First-principles data

## WAl5 [P6322, No. 182], off-center Cl on Al's site, Al sublattice, 6g sites
RPBE + defect scattering theory results
remark: not checked against measurements; only the initial slope, as a whole at.% may add far less
direction-averaged residual resistivity per atomic percent in the dilute limit: 27.9 μΩ cm per at.%

## adsorbed CH2C on Al/Sc-terminated Al3Sc(111)
rev-vdW-DF2 results
remark: this method missed its lab check
energy of formation from CH4(g) and H2(g): 2.33 eV

## elementary step C2H4* → CH2CH* + H* on CH-covered Ru(0001) with 9.8 preadsorbed CH per nm², 1.02 nm² surface supercell
optB88-vdW//rev-vdW-DF2 results
remark: the same calculation in rev-vdW-DF2 missed its lab check on clean surfaces' barriers
activation barrier relative to the adsorbed reactant: 0.60 eV
reverse activation barrier from the separately adsorbed products: 0.82 eV
coverage-induced shift of the transition-state energy from its clean-surface value, both relative to the gas phase: 0.62 eV

## Pd(001)/P4mm-BaTiO3(001)/Pd(001) junction in short circuit, 16 cation planes thick, ending in TiO2 below and BaO above, fcc Pd strained to fit the film, abrupt single-domain model, polarized toward the top interface, reached by spontaneous reversal from the opposite polarity, planes counted from the interface that the polarization points away from
r2SCAN+rVV10 results
remark: not checked against measurements
g(E_F) for cation layer 1: 0.097 per eV per cation
g(E_F) for cation layer 2: 0.010 per eV per cation
g(E_F) for cation layer 3: 0.0055 per eV per cation
g(E_F) for cation layer 4: 0.00022 per eV per cation
g(E_F) for cation layer 5: 0.00018 per eV per cation
g(E_F) for cation layer 6: 3.7e-06 per eV per cation

## organosilica glass (SiCOH) with Si:CH3 = 3:2 (model composition Si27C18O45H54), reaction Si-O + H2 → Si-H + H-O of one molecule with one Si-O bond, at the saddle point for cleaving one typical 1.64 Å bond of a 138° Si–O–Si bridge, attacked Si center with 3 O and 1 C ligands, leaving O linked to 2 Si
r2SCAN+rVV10 results
remark: the glass is a bond-switching model
imaginary normal-mode frequency with the remainder of the glass matrix immobilized: 596 cm-1
r(Si_attacked–O_leaving): 1.90 Å
distance from the molecule-derived attacking H to the attacked Si site: 1.67 Å
d(H_attacking–H_transferred): 1.24 Å
distance between the leaving O and the transferred H: 1.06 Å

## aqueous conversion of [Al(C6H6O7)(H2O)3]⁺ (octahedral, singlet, ligand bound by 1 alcohol OH and 2 carboxyl O, protonated at carboxyl O and coordinated alcohol O) to [Al(C6H7O7)(OH)(H2O)4]⁺ (octahedral, singlet, ligand bound by 1 carboxyl O, protonated at alcohol O and carboxyl O ×2), balanced by liquid water; ligand, in any protonation state: citrate
r2SCAN-D4/SMD//B3LYP-D4 with no outer waters results
remark: not checked against measurements
ΔG° at 25 °C: 40.0 kJ/mol

## an isolated pair of neutral Ti and Se atoms, lowest electronic state found, head-on collision, by centre-of-mass energy
scalar-relativistic MP2 results
remark: not checked against measurements
classical turning point at 1 eV: 1.693 Å
classical turning point at 3 eV: 1.633 Å
classical turning point at 10 eV: 1.496 Å
classical turning point at 30 eV: 1.296 Å
classical turning point at 300 eV: 0.781 Å
classical turning point at 1000 eV: 0.540 Å

## NiSi [Pnma, No. 62], free-standing 1 nm diameter [010] nanowire, 22 atoms/cell, cell formula Ni11Si11, 300 K, I ∥ wire axis
r2SCAN results
remark: not checked against measurements; another spin state competes
ballistic Landauer conductance: 5.94 G₀
specific ballistic conductance G_b/A: 0.588 ×10¹⁵ S/m²
ballistic conductance per unit area relative to bulk: 1.04
ratio of electrical conductivity to that of the bulk for a common constant relaxation time: 0.490

## reaction Mo(N(CH3)2)4(g) + 3 CH3CH2OH(g) → Mo(s) + HN(CH3)2(g) + 3 CH3CHO(g) + 3/2 C2H2(g) + 3 HCN(g) + 17/2 H2(g)
ωB97M(2) with measured sublimation enthalpies results
remark: the same calculation in ωB97M-V missed its lab check
enthalpy change of the reaction at 298 K: 8.85 eV

## solution-phase reaction HF + [GeF2(OH)4]²⁻ → H2O + [GeF3(OH)3]²⁻ (solvent: water)
LC-ωPBE-D3(BJ)/SMD//B3LYP-D4 with no outer waters results
remark: not checked against measurements, and ωB97M-V/SMD's mean absolute error on binding constants is 8.1 log units
logarithm of the equilibrium constant (log_10 K) at 25 °C: 10.9

## structural model 2 of SiO2 on (110)-oriented Si, O atom (bonded to 1 Si at 1.53 Å; 0.0 Å from the defect's centre; 3.6 Å into the amorphous SiO2 from the interface) at an O dangling bond (backed by one Si) (charge -1; 3.6 Å into the amorphous SiO2 from the interface) in a stack
HSE06 results
remark: one small model of the interface
IAO-derived net atomic charge q(O) in the ground state: -1.02 e

## NH2/NH-terminated amorphous Si3N4 (4.3 NH2/nm², 4.3 NH/nm²), reaction [C4H7O2]* + Mo(CO)6 → [C4H7O2]Mo(CO)5* + CO at a full inhibitor layer of butanoic acid (bound by nPrCOOH + NH2* → C4H7O2* + NH3; 4.3 per nm²), less one molecule per cell,, 1.16 nm² slab cell, gas phase at 10 Pa
transition-state theory on rev-vdW-DF2//r2SCAN+rVV10 results
remark: not checked against measurements; its edge-sharing tetrahedra may be unusually reactive; one patch of a glass that a learned potential made; the slab has a lower form; with estimated vibrations
log10(r_net / s⁻¹) per site at 150 °C, competing reactions neglected: -11.6
log10(r_net / s⁻¹) per site at 250 °C, competing reactions neglected: -9.5
log10(r_net / s⁻¹) per site at 350 °C, competing reactions neglected: -8.0

## (10-10) face of AlN with all outermost Al singly NH2-terminated and all outermost N singly H-terminated, reaction N-AlMe(OiPr)* + N → N-Al(OiPr)(CH2)* + NH (hydrogen abstraction by a radical; following N-H* + AlMe2(OiPr) → N-AlMe(OiPr)* + CH4; the grafted Al is bonded to one N and one NH2 of the surface), 0.93 nm² surface cell
HSE06-D3(BJ)//r2SCAN+rVV10 results
remark: not checked against measurements
reaction energy from separated reactants to separated products: 0.69 eV
pre-desorption reaction energy E_rxn (vs. separated reactants): 0.52 eV
energy of desorption of the volatile reaction product: 0.17 eV

## Si [Fd-3m], Si vacancy at the Lomer edge dislocation, Burgers vector 1/2⟨110⟩, line along ⟨110⟩, glide plane (001), core structure: 5/7 ring, one defect per 15.4 Å of line
r2SCAN results
remark: the crystal between the cell's cores is strongly sheared
bulk defect relaxation volume (q = 0): -21.2 Å³

## reaction Mo(NH3)* → Mo* + NH3* on Mo/N-terminated β-Mo2N(001)
harmonic transition-state theory on rev-vdW-DF2 results
remark: this method missed its lab check on barriers
log10(k_1/s⁻¹), forward step, T = 200 °C: 4.5
log10(k_1/s⁻¹), forward step, T = 300 °C: 5.8
log10(k_1/s⁻¹), forward step, T = 400 °C: 6.8

## elementary step CCO* + * → CO* + C* on Co(0001)
harmonic transition-state theory on RPBE//rev-vdW-DF2 results
log10(k_1/s⁻¹), forward step, T = 200 °C: 3.6
log10(k_1/s⁻¹), forward step, T = 300 °C: 5.2
log10(k_1/s⁻¹), forward step, T = 400 °C: 6.3
log10 of the reverse rate constant in s⁻¹ at 300 °C, per site at unit coverages: 6.6

## Cu native-oxide surrogate, Cu2O(100) with 5.6 bridging OH per square nanometer, reaction OH* + EtOH → OEt* + H2O (EtOH = ethanol), 1.43 nm² surface unit cell
r2SCAN+rVV10 results
remark: this method missed its lab check on barriers; a lower path may exist
activation energy from the adsorbed state: 0.72 eV
apparent activation energy relative to the separated reactants: -0.05 eV

## Os [P63/mmc, No. 194], migration of the hydrogen interstitial, ∥ (001) plane, direction of lowest diffusivity, no quantum tunneling
RPBE + harmonic transition-state theory on rescaled r2SCAN geometries and vibrations results
remark: the same calculation in r2SCAN missed its lab check on activation energies
base-10 logarithm of the diffusivity D (m²/s) at 100 °C: -16.4
base-10 logarithm of the diffusivity D (m²/s) at 400 °C: -11.8
base-10 logarithm of the diffusivity D (m²/s) at 800 °C: -9.7
Arrhenius activation energy E_a of diffusion at 400 °C: 0.76 eV
common logarithm of the diffusion frequency factor D₀ in m²/s at 400 °C: -6.1

## pair of neutral Ne and Fe atoms in vacuum, interaction energy as a fraction of the bare internuclear repulsion, lowest state identified
scalar-relativistic r2SCAN results
remark: not checked against measurements
screening function φ(1 Å): 0.0117
screening function φ(1.1 Å): 0.00807
screening function φ(1.2 Å): 0.00554
screening function φ(1.3 Å): 0.00375
screening function φ(1.4 Å): 0.00247
screening function φ(1.5 Å): 0.00164

## wurtzite GaN alloyed with In at 33.3% of the cation sites, (0001) film, +3% biaxial strain, one Ga32In16N48 SQS, lowest-barrier unconstrained switching path found, 48 f.u.
HSE06 on r2SCAN+rVV10 geometries results
calculated energy band gap (at the transition state): 1.76 eV

## gas-phase dissociative electron attachment e⁻ + GeCl2(NMe2) → GeCl2⁻ + NMe2
PBE0-D3(BJ)//ωB97X-D3(BJ) results
remark: not checked against measurements
thermochemical threshold at 0 K: -0.23 eV

## phosphosilicate glass with one P to eight Si (modelled as Si32P4O74), one He atom, at one cell's bottleneck, in a ring of 9 Si, 1 P and 10 O atoms, centred 2.14 Å from the nearest atom of the undisturbed glass, closest contact He to O 2.33 Å
r2SCAN on r2SCAN+rVV10 geometries results
remark: not checked against measurements; the glass is a bond-switching model
activation energy for permeation, from the gas phase to the top of the easiest path through the glass: 0.24 eV
migration barrier from the lowest-energy site to the highest saddle point on the most favorable path through the glass: 0.24 eV

## Al(CH3)Br adsorbed on Al-terminated Al3Ti(110)
r2SCAN+rVV10//rev-vdW-DF2 results
remark: the same calculation in rev-vdW-DF2 missed its lab check
formation energy ΔE_f with respect to solid aluminum and gaseous HBr, CH4 and H2: -1.78 eV

## bare (001) surface of C54-TiSi2, O atom (bonded to C, and to Si and Ti of the surface) of intact adsorbed CF3COOH, coverage = 0.64/nm2
RPBE ΔSCF on r2SCAN+rVV10 geometries results
remark: its lab check passed, but had no case like this; the thin slab distorts; the surface is metastable, as it has a lower form
binding energy E_b of the oxygen 1s level with respect to the Fermi energy after calibration to one experimental line: 532.23 eV